compound & symmetry & system & functional & lowest zone-center optical phonon frequency (negative if imaginary) [cm^-1] \\
\hline
GeNd2Ru2Si & #99 & at 4 gigapascals & CHGNet 0.3.0 (machine-learned potential) & 48.88 \\
TiIr2Al intermetallic & #225 & lattice parameters set to TiCo2Al values & SOGGA & 154.7 \\